Simulation summary

## monoclinic gallium oxide, Li<sub>i</sub>–Fe<sub>Ga</sub> center, charge +1, spin 5/2, on the Ga site with 6 O at a mean 2.00 Å, about C1 symmetry, nucleus: Li with 4 O at 1.74 to 2.23 Å and 3 Ga at 2.31 to 2.60 Å, part of the defect, 3.68 Å from the atom with the most spin
DD-PBE0 on HSE06 geometries results
⁷Li isotropic hyperfine coupling constant: 0.88 MHz
lithium-7 axial hyperfine parameter (A∥ − a<sub>iso</sub>)/2: 0.67 MHz
C<sub>Q</sub>(⁷Li): -0.42 MHz
atomic spin population (Voronoi partitioning): 0.006 electrons

## wurtzite GaN (space group P63mc), Ge on Ga's site next to Li on Ga's site, charge +1, spin 1, about C1 symmetry, nucleus: Li with 4 N at 1.92 to 2.33 Å, part of the defect, 2.33 Å from the atom with the most spin
r2SCAN on HSE06 geometries results
⁷Li isotropic hyperfine coupling constant: -6.44 MHz
lithium-7 axial hyperfine parameter (A∥ − a<sub>iso</sub>)/2: -1.26 MHz
C<sub>Q</sub>(⁷Li): 0.34 MHz
atomic spin population (Voronoi partitioning): 0.050 electrons